formula	space group	case	method	result
(Fe0.75Rh0.25)2MnAl	I4mm	random alloy	r²SCAN	mean nearest neighbour distances (Rh–Al) 2.56 Å
CaRu0.75Rh0.25O3	Pnma	random alloy	r²SCAN	mean nearest neighbour distances (Ru–O) 1.98 Å; mean nearest neighbour distances (Rh–O) 2.04 Å
CaMo0.75Mn0.25O3	Pnma	random alloy	r2SCAN+U	mean nearest neighbour distances (Mo–O) 2.01 Å; mean nearest neighbour distances (Mn–O) 2.09 Å
CaV0.625Ti0.375O3	Pnma	random alloy	r2SCAN+U	mean nearest neighbour distances (V–O) 1.93 Å; mean nearest neighbour distances (Ti–O) 1.95 Å
NbV0.25P0.75O5	Pnma	random alloy	r²SCAN	mean nearest neighbour distances (V–O) 1.70 Å; mean nearest neighbour distances (P–O) 1.53 Å
Sc0.5Np0.5N	Fm-3m	random alloy	r²SCAN	mean nearest neighbour distances (Sc–N) 2.32 Å; mean nearest neighbour distances (Np–N) 2.42 Å
Ni(Ta0.75Sb0.25)2O6	P42/mnm	random alloy	r2SCAN+U	mean nearest neighbour distances (Ta–O) 1.99 Å; mean nearest neighbour distances (Sb–O) 1.98 Å
Al0.746Rh0.254	Fm-3m	random alloy	r²SCAN	mean nearest neighbour distances (Al–Al) 2.81 Å; mean nearest neighbour distances (Al–Rh) 2.66 Å; mean nearest neighbour distances (Rh–Rh) 2.95 Å
Sb1.875Y0.125S3	Pnma	random alloy	r2SCAN+rVV10	mean nearest neighbour distances (Sb–S) 2.65 Å; mean nearest neighbour distances (Y–S) 2.77 Å
In0.875Mn0.125N	P63mc	random alloy	r²SCAN	mean nearest neighbour distances (In–N) 2.16 Å; mean nearest neighbour distances (Mn–N) 1.99 Å
(Ag0.375Cu0.625)2CdSiS4	Pmn21	random alloy	r²SCAN	mean nearest neighbour distances (Ag–S) 2.52 Å; mean nearest neighbour distances (Cu–S) 2.32 Å
CuGa(Te0.75S0.25)2	I-42d	random alloy	r2SCAN+rVV10	mean nearest neighbour distances (Cu–Te) 2.56 Å; mean nearest neighbour distances (Cu–S) 2.31 Å; mean nearest neighbour distances (Ga–Te) 2.62 Å; mean nearest neighbour distances (Ga–S) 2.36 Å